According to PET-MAD-S 1.6 (machine-learned potential), a sheet of In4Ga4Se3STe4 (remark: doubtful: the cell and its end members may not have kept one structure) has a mixing energy relative to isostructural InGaSeTe and InGaSTe sheets of -0.193 meV per atom.